Computed values

YZr3 (P-6m2); r²SCAN; DOS within ~0.2 eV of EF: 1.044 states/eV per atom; mean Fermi velocity ⟨vF⟩: 2.401 10⁵ m/s; intraband plasma frequency ωp (isotropic average): 2.821 eV; in-plane Drude plasma frequency: 3.191 eV; Drude ħω_p (c-axis component): 1.872 eV; directionally averaged resistivity–mean free path product: 21.30 10⁻¹⁶ Ω m²